DFT results

Formula & Space group & Case & Method & Result \\
\hline
β-acetonitrile (methyl cyanide) & - & at p = 2 GPa & GLLB-SC & effective mass of electrons 1.25 m₀ \\
Ca$_{2}$Ga$_{2}$O$_{5}$ & Ima2 & - & HSE06 hybrid DFT & theoretical energy band gap 4.0 eV \\